First-principles data

When an O atom (neighbours Ga at 1.98 Å (which has 5 O), In at 2.07 Å (4 O), In at 2.08 Å (5 O); 3.18 Å from the defect) at an O vacancy (charge +2; the missing O was bonded to 2 In, 1 Ga and 1 Zn; nearest metals In at 2.3 Å, Zn at 2.5 Å, In at 3.0 Å, Ga at 3.3 Å and Ga at 3.4 Å) in amorphous phase of InGaZnO$_4$ (270 K/ps quench) is calculated with LAK ΔSCF on r2SCAN geometries (remark: not checked against measurements; a learned potential made the glass; includes a lasting rearrangement of the glass; without the cell's charged background, about 0.2 eV higher per unit of positive charge), the O 1s chemical shift in binding energy, referenced to the average of all O sites in the defect-free film is -0.02 eV.